DFT results

* Ga$_{2}$Ni$_{6}$Nd$_{3}$ in Im$\bar{3}$m, No. 229: r2SCAN meta-GGA interband contribution to ε$_{2}$ at 0.5 eV 96, interband contribution to ε$_{2}$ at 0.75 eV 62, interband contribution to ε$_{2}$ at 1 eV 39, interband contribution to ε$_{2}$ at 1.25 eV 32, interband contribution to ε$_{2}$ at 1.5 eV 38, interband contribution to ε$_{2}$ at 2 eV 24
* Ti5MoGa2 in P-4m2: r2SCAN meta-GGA interband contribution to ε$_{2}$ at 3 eV 16, interband contribution to ε$_{2}$ at 5 eV 8.8
* GaAgMg$_{4}$ in C2/m, No. 12: r2SCAN meta-GGA interband contribution to ε$_{2}$ at 3 eV 5.2, interband contribution to ε$_{2}$ at 5 eV 1.2
* In$_{2}$Zr$_{4}$CO in P$\bar{3}$m1, No. 164: r2SCAN meta-GGA interband contribution to ε$_{2}$ at 3 eV 11, interband contribution to ε$_{2}$ at 5 eV 11
* Nb$_{6}$Ta in I4/mmm, No. 139: r2SCAN meta-GGA interband contribution to ε$_{2}$ at 3 eV 19, interband contribution to ε$_{2}$ at 5 eV 23
* Au6Zn5 in Immm: r2SCAN meta-GGA interband contribution to ε$_{2}$ at 3 eV 7.9, interband contribution to ε$_{2}$ at 5 eV 3.8
* Sn$_{2}$In$_{3}$CuCa$_{3}$ in P$\bar{6}$2m, No. 189: r2SCAN meta-GGA interband contribution to ε$_{2}$ at 0.5 eV 11, interband contribution to ε$_{2}$ at 0.75 eV 16, interband contribution to ε$_{2}$ at 1 eV 51, interband contribution to ε$_{2}$ at 1.25 eV 47, interband contribution to ε$_{2}$ at 1.5 eV 27, interband contribution to ε$_{2}$ at 2 eV 26
* SnAuNb$_{3}$ in P2$_{1}$/m, No. 11: r2SCAN meta-GGA interband contribution to ε$_{2}$ at 0.5 eV 64, interband contribution to ε$_{2}$ at 0.75 eV 59, interband contribution to ε$_{2}$ at 1 eV 46, interband contribution to ε$_{2}$ at 1.25 eV 37, interband contribution to ε$_{2}$ at 1.5 eV 33, interband contribution to ε$_{2}$ at 2 eV 25
* ZrIn2Sb in P4mm: r2SCAN meta-GGA interband contribution to ε$_{2}$ at 0.5 eV 72, interband contribution to ε$_{2}$ at 0.75 eV 65, interband contribution to ε$_{2}$ at 1 eV 45, interband contribution to ε$_{2}$ at 1.25 eV 47, interband contribution to ε$_{2}$ at 1.5 eV 40, interband contribution to ε$_{2}$ at 2 eV 28
* HfTiZn in P4/mmm: r2SCAN meta-GGA interband contribution to ε$_{2}$ at 0.5 eV 28, interband contribution to ε$_{2}$ at 0.75 eV 21, interband contribution to ε$_{2}$ at 1 eV 26, interband contribution to ε$_{2}$ at 1.25 eV 25, interband contribution to ε$_{2}$ at 1.5 eV 25, interband contribution to ε$_{2}$ at 2 eV 28
* Sn$_{2}$Pt$_{2}$Sr in C2/m, No. 12: r2SCAN meta-GGA interband contribution to ε$_{2}$ at 0.5 eV 36, interband contribution to ε$_{2}$ at 0.75 eV 35, interband contribution to ε$_{2}$ at 1 eV 26, interband contribution to ε$_{2}$ at 1.25 eV 23, interband contribution to ε$_{2}$ at 1.5 eV 20, interband contribution to ε$_{2}$ at 2 eV 16
* Zn$_{3}$CuLa in P6$_{3}$/mmc, No. 194: r2SCAN meta-GGA interband contribution to ε$_{2}$ at 0.5 eV 61, interband contribution to ε$_{2}$ at 0.75 eV 55, interband contribution to ε$_{2}$ at 1 eV 43, interband contribution to ε$_{2}$ at 1.25 eV 38, interband contribution to ε$_{2}$ at 1.5 eV 28, interband contribution to ε$_{2}$ at 2 eV 18
* ZrYLa$_{2}$P$_{4}$ in P2/m, No. 10: r2SCAN meta-GGA interband contribution to ε$_{2}$ at 3 eV 9.2, interband contribution to ε$_{2}$ at 5 eV 9.3
* Ta$_{2}$Ba$_{3}$S$_{7}$ in I4/mmm, No. 139: r2SCAN+rVV10 interband contribution to ε$_{2}$ at 3 eV 8.2, interband contribution to ε$_{2}$ at 5 eV 4.5
* AgAuTe2 in C2/m: r2SCAN+rVV10 interband contribution to ε$_{2}$ at 3 eV 6.5, interband contribution to ε$_{2}$ at 5 eV 6.8
* SrIrB in Cmce: r2SCAN meta-GGA interband contribution to ε$_{2}$ at 0.5 eV 63, interband contribution to ε$_{2}$ at 0.75 eV 16, interband contribution to ε$_{2}$ at 1 eV 21, interband contribution to ε$_{2}$ at 1.25 eV 21, interband contribution to ε$_{2}$ at 1.5 eV 16, interband contribution to ε$_{2}$ at 2 eV 12
* Cu$_{9}$Y$_{2}$Ca in R$\bar{3}$m, No. 166: r2SCAN meta-GGA interband contribution to ε$_{2}$ at 0.5 eV 122, interband contribution to ε$_{2}$ at 0.75 eV 73, interband contribution to ε$_{2}$ at 1 eV 43, interband contribution to ε$_{2}$ at 1.25 eV 29, interband contribution to ε$_{2}$ at 1.5 eV 20, interband contribution to ε$_{2}$ at 2 eV 13
* In$_{2}$Au$_{9}$Sr$_{3}$ in Immm, No. 71: r2SCAN meta-GGA interband contribution to ε$_{2}$ at 3 eV 5.7, interband contribution to ε$_{2}$ at 5 eV 5.3
* cohenite (triiron carbide): r2SCAN meta-GGA interband contribution to ε$_{2}$ at 0.5 eV 70, interband contribution to ε$_{2}$ at 0.75 eV 61, interband contribution to ε$_{2}$ at 1 eV 45, interband contribution to ε$_{2}$ at 1.25 eV 39, interband contribution to ε$_{2}$ at 1.5 eV 32, interband contribution to ε$_{2}$ at 2 eV 24
* Pt$_{2}$La$_{2}$Sr in P4/mbm, No. 127: r2SCAN meta-GGA interband contribution to ε$_{2}$ at 3 eV 11, interband contribution to ε$_{2}$ at 5 eV 7.6
* ZnMgLaCa in P4mm, No. 99: r2SCAN meta-GGA interband contribution to ε$_{2}$ at 0.5 eV 74, interband contribution to ε$_{2}$ at 0.75 eV 62, interband contribution to ε$_{2}$ at 1 eV 29, interband contribution to ε$_{2}$ at 1.25 eV 25, interband contribution to ε$_{2}$ at 1.5 eV 22, interband contribution to ε$_{2}$ at 2 eV 16
* CuPt$_{3}$La$_{2}$P$_{4}$ in P$\bar{4}$m2, No. 115: r2SCAN meta-GGA interband contribution to ε$_{2}$ at 3 eV 14, interband contribution to ε$_{2}$ at 5 eV 8.6
* Ag12Zn3In in P4/mmm: r2SCAN meta-GGA interband contribution to ε$_{2}$ at 0.5 eV 97, interband contribution to ε$_{2}$ at 0.75 eV 31, interband contribution to ε$_{2}$ at 1 eV 12, interband contribution to ε$_{2}$ at 1.25 eV 6.4, interband contribution to ε$_{2}$ at 1.5 eV 4.8, interband contribution to ε$_{2}$ at 2 eV 6.6
* AlAuSe$_{2}$ in P2$_{1}$/m, No. 11: r2SCAN+rVV10 interband contribution to ε$_{2}$ at 3 eV 2.5, interband contribution to ε$_{2}$ at 5 eV 8.4
* AlPt$_{2}$LaSi in P4/nmm, No. 129: r2SCAN meta-GGA interband contribution to ε$_{2}$ at 0.5 eV 83, interband contribution to ε$_{2}$ at 0.75 eV 56, interband contribution to ε$_{2}$ at 1 eV 25, interband contribution to ε$_{2}$ at 1.25 eV 15, interband contribution to ε$_{2}$ at 1.5 eV 14, interband contribution to ε$_{2}$ at 2 eV 9.5
* Cu$_{5}$Sr$_{2}$Si$_{3}$ in Ibam, No. 72: r2SCAN meta-GGA interband contribution to ε$_{2}$ at 3 eV 7.3, interband contribution to ε$_{2}$ at 5 eV 6.9
* GaIr$_{5}$Hf$_{2}$B$_{2}$ in P4/mbm, No. 127: r2SCAN meta-GGA interband contribution to ε$_{2}$ at 3 eV 18, interband contribution to ε$_{2}$ at 5 eV 10
* LaSr$_{4}$Se$_{5}$ in I4/mmm, No. 139: r2SCAN+rVV10 interband contribution to ε$_{2}$ at 3 eV 0.17, interband contribution to ε$_{2}$ at 5 eV 6.2
* Al$_{5}$Mo in R$\bar{3}$c, No. 167: r2SCAN meta-GGA interband contribution to ε$_{2}$ at 0.5 eV 5.6, interband contribution to ε$_{2}$ at 0.75 eV 6.8, interband contribution to ε$_{2}$ at 1 eV 25, interband contribution to ε$_{2}$ at 1.25 eV 23, interband contribution to ε$_{2}$ at 1.5 eV 30, interband contribution to ε$_{2}$ at 2 eV 27
* NbTa$_{14}$Hf in Cmmm, No. 65: r2SCAN meta-GGA interband contribution to ε$_{2}$ at 3 eV 14, interband contribution to ε$_{2}$ at 5 eV 15
* Ce2RhIr in P21/m: r2SCAN meta-GGA interband contribution to ε$_{2}$ at 3 eV 24, interband contribution to ε$_{2}$ at 5 eV 8.9
* Zn$_{2}$Rh$_{3}$Sc in P$\bar{3}$m1, No. 164: r2SCAN meta-GGA interband contribution to ε$_{2}$ at 0.5 eV 63, interband contribution to ε$_{2}$ at 0.75 eV 40, interband contribution to ε$_{2}$ at 1 eV 30, interband contribution to ε$_{2}$ at 1.25 eV 17, interband contribution to ε$_{2}$ at 1.5 eV 17, interband contribution to ε$_{2}$ at 2 eV 17